DFT results

At the GGA-PBE level, Ga2Al2SiO8 (C2/m) (+0.8% biaxial strain in the (001) plane) shows a lattice parameter along the a axis of 12.23 Å, a length of lattice vector b of 2.943 Å, a unit-cell parameter c of 9.257 Å, a theoretical density of 4.322 g/cc, a nearest-neighbor distance averaged over all atoms of 1.835 Å and a shortest bond length from Al to its first coordination sphere of 1.877 Å.